{"formula": "LaFeAl2O6", "sg": "P4/mmm", "xc": "PBEsol", "remark": "not the ground state", "enthalpy of formation [eV per atom]": -2.48}
{"formula": "HfMo2C2", "sg": "R-3m", "xc": "RPA@r²SCAN", "remark": "doubtful: it includes the strain energy of another functional's geometry", "enthalpy of formation [eV per atom]": -0.43}